First-principles data

[r²SCAN+rVV10//rev-vdW-DF2] the reaction Ru(C2H5)Cp(CO)2* + O* → Ru(cyclo[CCHCHCHCH])(C2H5)(CO)2* + OH* on Ru(0001) (remark: the same calculation in rev-vdW-DF2 missed its lab check): reaction barrier referenced to the separately adsorbed reactants = 1.24 eV
[ωB97M-V//ωB97X-D3(BJ)] dissociative electron ionization of gaseous Rh(allyl) to the allyl cation, a neutral rhodium atom and 2 electrons (remark: not checked against measurements; a ground state's spin is unsure; an atom's spin-orbit lowering may be too small): thermochemical reaction threshold ΔE(0 K) = 11.06 eV
[PBE0-D3(BJ)/SMD//B3LYP-D4] aqueous cleavage of the Al-N bond of [Al(OH)3-NH2]⁻ (a cluster model of AlN in an alkali) by acid hydrolysis with H3O⁺, 3 extra explicit H2O, [etchant] = 1 M, hydrolysis pathway (remark: this method missed its lab check; includes the metal's uptake of water; the metal may hold too few waters): Gibbs free energy of the reactant complex relative to the separated reactants at 25 °C = -106.0 kJ mol⁻¹, Gibbs energy of the activated complex for aluminum–nitrogen bond rupture minus that of the isolated reactants at 25 °C = -79.5 kJ mol⁻¹, ΔG_PC relative to isolated reactants (T = 25 °C) = -126.6 kJ mol⁻¹
[r2SCAN meta-GGA] a-InGaZnO4 (low density, 5.24 g/cc), O atom (bonded to 1 In, 1 Ga and 1 Zn; 3.03 Å from the defect) at an O vacancy (charge 0; the missing O was bonded to 1 Ga and 2 Zn; nearest metals Zn at 1.4 Å, Zn at 1.6 Å, Ga at 1.6 Å, Zn at 3.5 Å and Ga at 3.6 Å) (remark: such values missed their lab check; a learned potential made the glass): ¹⁷O quadrupolar coupling constant C_Q = 5.13 MHz, asymmetry parameter η of the electric field gradient tensor = 0.09
[a collision-limit estimate on ωB97M(2)//PBE0-D3(BJ)] gas-phase reaction Ni(PMe3)3 → Ni(PMe3)2 + PMe3 (remark: not checked against measurements): upper bound on log10(k∞/s⁻¹) at 200 °C = -0.5, upper bound on log10(k∞/s⁻¹) at 300 °C = 2.7, upper bound on log10(k∞/s⁻¹) at 400 °C = 5.0
[PBEsol + Boltzmann transport with electron-phonon scattering] B2 MgAu (#221) (remark: the same calculation in r2SCAN missed its lab check on Hall coefficients for a constant mean free path): ordinary Hall coefficient R_0 in the weak-field limit at 295 K (negative for electron-like carriers) = -0.315 ×10⁻¹⁰ m³/C, Hall mobility limited by electron-phonon scattering at T = 295 K = 5.6 cm2/V·s
[r2SCAN meta-GGA] coherently strained Al0.25Ga0.75N on GaN(0001), interface 2, N-face GaN(000-1)/Al0.25Ga0.75N (remark: the alloy is an ordered stand-in; not checked against measurements): conduction band offset (CBM of Al0.25Ga0.75N less that of GaN) = 0.32 eV
[HSE06 ΔSCF on r²SCAN+rVV10 geometries] a-Al2O3 functionalized with OH at 7.2 groups/nm², surface O atom (bonded to 3 Al, and to Zn of the adsorbate; 2.7 Å below the adsorbate-free surface's top heavy atom; one of 2 alike) beside reacted ZnEt2 (split into C2H5Zn (on O) and C2H5 (on Al)), adsorption density 0.45 nm⁻² (remark: its lab check passed, but had no case like this; one small patch, and a learned potential made the glass; the surface is metastable, as it has a lower form; other products may be lower): BE(O 1s) relative to E_vac of the surface prior to adsorption (single-line experimental calibration) = 535.92 eV, XPS chemical shift of O 1s from the substrate component = -0.08 eV
[r²SCAN ΔSCF on r²SCAN+rVV10 geometries] Ir(111) surface with a 1/4 ML (2×2) oxygen overlayer in fcc hollow sites, O atom (bonded to H and C, and to Ir of the surface; donating an H bond to O) of intact adsorbed EtOH, adsorption density 0.98 nm⁻²: O 1s binding energy (referenced to the Fermi level, calibrated to one measured line) = 532.67 eV
[PBEsol ΔSCF on r²SCAN+rVV10 geometries] bare, unpassivated (100) TiN, Si atom (bonded to 3 C and Cl) of intact adsorbed SiMe3Cl, adsorption density 0.86 nm⁻² (remark: not checked against measurements; at best metastable, as a reacted form is lower; the hole is probably overscreened in this small cell): work-function-corrected Si 2p3/2 BE shift (adsorbate-free surface Φ added) relative to Si bonded to 3 C and Cl in gas-phase TMSCl = -1.53 eV
[r²SCAN with HSE06 band edges] CuAu-ordered GaAlAs2 (#115), substitutional Ta impurity at the Ga site (Ta_Ga), atomically ordered alloy (remark: spin-orbit coupling matters here, and is left out; less sure for a partly filled d or f shell): (2+/+) defect level above the top of the valence band = 0.34 eV, (2+/+) defect level below the bottom of the conduction band = 1.51 eV, (+/0) defect level above the top of the valence band = 0.85 eV, (+/0) defect level below the bottom of the conduction band = 1.00 eV
[transition-state theory on r²SCAN+rVV10] amorphous SiO2 with 4.1 OH per 100 Å² of surface, reaction O-H* + Hf(MeCp)2Me(OMe) → O-Hf(MeCp)2Me* + MeOH (Hf(MeCp)2Me(OMe) = methoxo(methyl)bis(methylcyclopentadienyl)hafnium) at a full inhibitor layer of butylphosphonic acid (bound by BuPO3H2 + OH* → PC4H10O3* + H2O; 3.4 per nm²), less one molecule per cell,, A = 1.45 nm², P = 10 Pa (remark: not checked against measurements; a spectator ligand has slipped on or left its metal; from a constrained structure, not a true saddle; one patch of a glass that a learned potential made; the separated products may be too high; the slab has a lower form; with estimated vibrations): log10 of the site-normalized net reaction rate in s⁻¹ at 150 °C, with competing channels neglected = -12.6, log10 of the site-normalized net reaction rate in s⁻¹ at 250 °C, with competing channels neglected = -11.1, log10 of the site-normalized net reaction rate in s⁻¹ at 350 °C, with competing channels neglected = -10.1
[ωB97M-V/SMD//B3LYP-D4] the aqueous oxidation of the Si-B bond of SiH2(OH)-BH3⁻ (a cluster model of boron-doped silicon) by peracetic acid, 3 further explicit waters, etchant at 1 mol/L, one-step oxidation (remark: this method missed its lab check): contribution of the gas-phase electronic energy to Δ‡G at T = 25 °C = -7.7 kJ mol⁻¹, continuum solvation correction ΔΔG_solv to the free-energy barrier at 25 °C = 55.4 kJ mol⁻¹, ΔZPVE term in ΔG‡ (25 °C) = 7.2 kJ mol⁻¹, thermal enthalpy correction to ΔG‡ (excluding ZPE) at 25 °C = -2.0 kJ mol⁻¹, -TΔS term in the Gibbs free energy barrier at 25 °C = 54.0 kJ mol⁻¹
[DD-PBE0 on HSE06 geometries] wurtzite gallium nitride (#186), interstitial N (N_i), charge 0, spin 1/2, about Cs symmetry, nucleus: Ga with 4 N at 1.92 to 1.95 Å, 4.56 Å from the atom with the most spin, mean of 2 alike: C_Q(⁶⁹Ga) = 5.17 MHz, spin density integrated over the atom's Voronoi cell = 0.002 electrons
[RPBE-D3//r²SCAN+rVV10] benzotriazole adsorbed on Si0.5Ge0.5(100)-(2×1), with one H on each dimer atom, undissociated, 0.82 molecules/nm² (remark: not checked against measurements; one random arrangement of the alloy): E_ad (negative values indicate attraction to the surface) = -0.42 eV
[r2SCAN meta-GGA] amorphous In-Ga-Zn oxide (In:Ga:Zn = 2:1:3), O atom (bonded to 2 In and 1 Zn; 2.72 Å from the defect) at an O vacancy (charge +2; the missing O was bonded to 2 In and 1 Zn; nearest metals Zn at 2.1 Å, In at 2.2 Å, In at 2.3 Å, In at 3.3 Å and Zn at 3.5 Å) (remark: not checked against measurements; a learned potential made the glass; without the cell's charged background, about 0.2 eV higher per unit of positive charge; with the core hole its sign may differ): initial-state O 1s core-level binding energy shift relative to the O average in the defect-free film = 0.15 eV, initial-state ΔBE(O 1s) vs. the same atom without the defect = 0.49 eV
[PBE0-D3(BJ)] the gas-phase reaction SiCp(OMe)3 → Si(OMe)3 + Cp: smallest Si-C interatomic distance to the leaving ligand in the reactant = 1.884 Å, longest Si–C distance to the leaving group in the reactant = 3.571 Å, summed Wiberg-Mayer bond order to the departing ligand = 0.82, relaxed bond force constant k_relaxed for the bond that dissociates = 254 N/m, net charge on the dissociating ligand in the undissociated reactant from Bader analysis = -0.70 e, non-ZPE-corrected dissociation energy to fragments in their unrelaxed geometries = 396 kJ mol⁻¹
[r²SCAN + T-matrix and Boltzmann transport] zinc-blende InAs (F-43m), Ca on In's site, charge -1, no free-carrier scattering, 1e20 defects/cm³ (remark: this method missed its lab check on dopants that give free carriers; the host's gap nearly or wholly closes in this functional): average phonon-defect scattering rate at 0.5 THz due to the mass difference only = 0.026 ns⁻¹, average phonon-defect scattering rate at 1 THz due to the mass difference only = 0.57 ns⁻¹, average phonon-defect scattering rate at 1.5 THz due to the mass difference only = 6.6 ns⁻¹, average phonon-defect scattering rate at 2 THz due to the mass difference only = 30 ns⁻¹
[LAK on r²SCAN geometries] amorphous multicomponent oxide with In, Ga and Zn cations in a mole ratio of 10:1:1, O atom (bonded to 3 In and 1 Zn; 3.54 Å from the defect) at interstitial H (charge +1; as a hydroxyl; nearest metals In at 2.5 Å, In at 2.7 Å, Ga at 2.7 Å, In at 2.8 Å and In at 2.9 Å) (remark: such values missed their lab check; a learned potential made the glass; includes a lasting rearrangement of the glass): ¹⁷O quadrupolar coupling constant C_Q = -2.17 MHz
[ωB97X-D3(BJ)] gas-phase conversion of Si(CH3)4 to Si(CH3)3(OCHO) via protonolysis by HCOOH with release of CH4: r(Si–C) of the reacting bond in the first reactant = 1.88 Å, Si-C Mayer BO (reacting bond, reactant 1) = 1.12, first reactant's Hirshfeld charge on silicon = 0.39 e, length of the reacting H–O bond in the second reactant = 0.97 Å, Mayer bond order of the reacting H-O bond in the second reactant = 0.95
[LAK on r²SCAN geometries] amorphous In-Ga oxide (In:Ga = 3:1), In atom (bonded to 6 O at 2.15 to 2.31 Å), defect-free, quenched sample 4 (remark: such values missed their lab check, which had only other elements; a learned potential made the glass): nuclear quadrupole interaction constant C_Q(¹¹⁵In) = 127 MHz
[DFT (PBEsol)] cluster of 4 Mn atoms on Cu(111), lowest-energy isomer identified, without surface reaction (remark: the same calculation in r2SCAN+rVV10 missed its lab check): energy gain per atom on clustering of isolated adatoms (positive if clustering is favourable) = 0.33 eV, E_(N−1) + E_1 − E_N (adsorbed clusters and isolated adatom) = 0.56 eV, average binding energy per atom of the supported cluster, free-atom reference (positive = bound) = 3.18 eV, ΔE of fission into supported clusters of size 2 and 2 = 1.09 eV
[r²SCAN+rVV10] 2×1-reconstructed clean Si(001), reaction C2H4(g) → C2H4* (addition to dangling bonds; one C atom bonds to each site) at neighbouring atoms of two dimers in one row (bare Si and bare Si), surface supercell of 2.36 nm² (remark: not checked against measurements; a state with two lone dangling bonds may have a lower, spin-polarized form): product energy referenced to the separated reactants = -2.28 eV
[transition-state theory on optB88-vdW//r²SCAN+rVV10] amorphous Ta2O5 with 4.7 OH per 100 Å² of surface, reaction O-H* + Ru(PhEt)(Et-chd) → O-Ru(Et-chd)(PhEt·H)* (Ru(PhEt)(Et-chd) = (1-ethyl-1,4-cyclohexadiene)(ethylbenzene)ruthenium), A = 1.27 nm², P = 10 Pa (remark: r2SCAN+rVV10 missed its lab check on sticking probabilities; a lower path may exist; one patch of a glass that a learned potential made; the path runs on past a lower product; the product can fall back, so it assumes a further step that takes 1 s; the slab has a lower form; with estimated vibrations): log10 of the site-normalized net reaction rate in s⁻¹ at 150 °C, with competing channels neglected = -7.5, log10 of the site-normalized net reaction rate in s⁻¹ at 250 °C, with competing channels neglected = -6.4, log10 of the site-normalized net reaction rate in s⁻¹ at 350 °C, with competing channels neglected = -7.5, log10 of the site-normalized net reaction rate in s⁻¹ at 450 °C, with competing channels neglected = -8.7